bare Co(0001), reaction AlCl3 → AlCl2* + Cl* (dissociative adsorption), 0.84 nm² cell by r2SCAN+rVV10 (remark: the saddle covers only a later part of the step; the saddle may be that of another motion) => Bader charge of reacting Al (TS) 1.99 e, Bader charge of reacting Cl (TS) -0.57 e